compound & symmetry & case & functional & remark & result \\
\hline
hexagonal Ti$_{4}$GaSn & P$\bar{6}$m2 & Ge at the Ga position ($\mathrm{Ge_{Ga}}$), 1/6 substitution & DFT (PBEsol) & - & substitution energy -0.5 eV \\
rhombohedral In$_{3}$Al$_{3}$PAs$_{5}$ & R3 & - & r2SCAN+D3(BJ) & - & calculated widest gap near the Fermi level 1.308 eV; calculated gap between filled and empty levels 1.308 eV \\
hexagonal Ba$_{3}$CaRu$_{2}$O$_{9}$ & P6$_{3}$/mmc & Cl at the O position ($\mathrm{Cl_{O}}$) (next to 1 Ru), 1/18 substitution & PBEsol+DMFT & not the ground state & largest lasting moment of a d shell in the paramagnet 1.643 μB; largest instantaneous moment of a d shell 2.181 μB \\
tetragonal In$_{4}$GaP$_{4}$As & I$\bar{4}$m2 & - & DD-RSH-CAM & - & calculated widest gap near the Fermi level 1.179 eV; calculated gap between filled and empty levels 1.179 eV \\
monoclinic Cu$_{9}$Sn$_{2}$Sb & C2/m & Ag at the Cu position ($\mathrm{Ag_{Cu}}$) (site 1 of 4), 1/36 substitution & r2SCAN+SOC & doubtful: it includes the strain energy of another functional's geometry & substitution energy 0.3 eV \\
orthorhombic Ta$_{5}$Al$_{3}$ & Cmmm & Si at the Al position ($\mathrm{Si_{Al}}$) (next to 4 Al and 8 Ta), 1/12 substitution & hybrid DFT (HSE06) & - & density of states within about 0.4 eV of the Fermi level 0.405 states/eV per atom \\
Sc4Ru3Si & P4/mmm & (110) surface, 4.6 Å film & optB88-vdW & doubtful: it includes the strain energy of another functional's geometry & surface energy 1.8 J/m² \\
tetragonal YRuSi & P4/nmm & neutral Ru self-interstitial ($\mathrm{Ru_{i}}$), 24-atom supercell & vdW-DF-cx & - & density of states within about 0.4 eV of the Fermi level 0.625 states/eV per atom \\
orthorhombic Mo$_{4}$Co$_{3}$ & Cmmm & neutral C in an interstitial position ($\mathrm{C_{i}}$), 28-atom supercell & DFT (PBEsol) & - & density of states within about 0.4 eV of the Fermi level 0.962 states/eV per atom \\
monoclinic Ag$_{2}$HgGeSe$_{2}$Te$_{2}$ & C2 & Zn at the Ag position ($\mathrm{Zn_{Ag}}$), 1/8 substitution & DFT (PBEsol) & - & calculated gap between filled and empty levels 0.000 eV \\
tetragonal Sc$_{5}$Se$_{4}$ & I4/m & neutral missing Sc atom ($\mathrm{v_{Sc}}$) (5-fold site), 27-atom simulation cell, Sc-rich chemical potentials & PET-OMat-S (machine-learned potential) & - & formation energy 0.7 eV \\
tetragonal MgLa$_{6}$Sn & P4/mmm & - & MS0 & - & formation energy -0.3 eV per atom \\
Zr3TiN4 & I4/mmm & neutral N vacancy (next to 1 Ti and 5 Zr), 32-atom cell & DFT (PBEsol) & - & density of states within about 0.4 eV of the Fermi level 0.387 states/eV per atom \\
rhombohedral La$_{2}$NiCuO$_{6}$(11$\bar{2}$0) surface & R$\bar{3}$ & thickness t = 5.4 Å & hybrid DFT (HSE06) & doubtful & electron affinity 6.0 eV \\
rhombohedral SrTiF$_{6}$(11$\bar{2}$0) surface & R$\bar{3}$m & thickness t = 10.7 Å & HISS & doubtful: it includes the strain energy of another functional's geometry & surface energy 0.1 J/m² \\
tetragonal ZrTaSi(001) surface & I4/mmm & thickness t = 21.9 Å & hybrid DFT (HSE06) & - & calculated band gap 0.0 eV \\
trigonal MgCd$_{2}$S$_{3}$ & P3m1 & Ga at the Cd position ($\mathrm{Ga_{Cd}}$) (site 4 of 4), 1/12 substitution & DFT (r2SCAN) & - & calculated widest gap near the Fermi level 1.692 eV; calculated gap between filled and empty levels 0.000 eV \\
triclinic CuPbF$_{6}$ & P$\bar{1}$ & Al at the Cu position ($\mathrm{Al_{Cu}}$), 1/4 substitution & PBEsol+DMFT & - & largest lasting moment of a d shell in the paramagnet 0.959 μB; largest instantaneous moment of a d shell 0.996 μB \\
tetragonal Y$_{3}$Ru$_{2}$Zn(101) surface & P4/mmm & thickness t = 12.9 Å & hybrid DFT (HSE06) & - & calculated band gap 0.0 eV \\
orthorhombic Cs$_{2}$TlSb(100) surface & Imm2 & thickness t = 6.9 Å & r2SCAN+D3(BJ)-ATM+SOC & - & electron affinity 2.2 eV \\
Zr3Rh2PdIn3 & P-62m & - & DFT (PBEsol) & - & density of states within about 0.4 eV of the Fermi level 0.524 states/eV per atom; highest zone-centre vibration of the computed cell 214.4 cm⁻¹ \\
orthorhombic ErNiC$_{2}$ & Amm2 & - & DFT (PBEsol) & - & magnetic moment 0.7 μB per atom \\
hexagonal Hf$_{4}$C$_{2}$AsTe & P$\bar{6}$m2 & Ti at the Hf position ($\mathrm{Ti_{Hf}}$) (site 1 of 2), 1/16 substitution & DFT (PBEsol) & - & density of states within about 0.4 eV of the Fermi level 0.346 states/eV per atom \\
tetragonal ordered Ba$_{0.8}$Sr$_{0.2}$Zn(110) surface & P4/mmm & thickness t = 11.2 Å & DFT (PBEsol) & - & surface energy 0.5 J/m² \\
tetragonal La$_{2}$Rh$_{3}$AuGa$_{4}$ & P$\bar{4}$m2 & neutral missing Ga atom ($\mathrm{v_{Ga}}$) (site 1 of 3), 30-atom supercell & WC & - & density of states within about 0.4 eV of the Fermi level 0.650 states/eV per atom \\
monoclinic ordered GaTe$_{0.625}$Se$_{0.375}$ & Pm & - & r2SCAN+D3(BJ) & - & hole mass (harmonic mean over directions) 0.272 m_e \\
orthorhombic Y$_{5}$Ni$_{2}$Bi & Fmmm & neutral Ni self-interstitial ($\mathrm{Ni_{i}}$), 32-atom supercell, elemental reference states & vdW-DF2 & doubtful: it includes the strain energy of another functional's geometry & formation energy 0.3 eV \\
CaCl2 & P42/mnm & (101) surface, 6.9 Å film & HSEsol & doubtful: it includes the strain energy of another functional's geometry & surface energy 0.3 J/m² \\
orthorhombic Sc$_{5}$Sb$_{4}$Bi & Immm & - & hybrid DFT (HSE06) & doubtful: it includes the strain energy of another functional's geometry & formation energy -1.1 eV per atom \\
monoclinic Sn$_{2}$PtS$_{4}$Se$_{2}$ & Cm & 2D form, 1-layer slab & rev-vdW-DF2 & - & electron effective mass 0.78 electron masses \\
tetragonal IrRh$_{2}$Pt(110) surface & P4/mmm & thickness t = 3.8 Å & HSEsol+SOC & - & work function 5.6 eV \\
monoclinic W$_{2}$Sn$_{2}$S$_{7}$Se & Cm & neutral missing S atom ($\mathrm{v_{S}}$) (site 2 of 5), 36-atom supercell & DFT (LDA) & - & density of states within about 0.4 eV of the Fermi level 0.346 states/eV per atom \\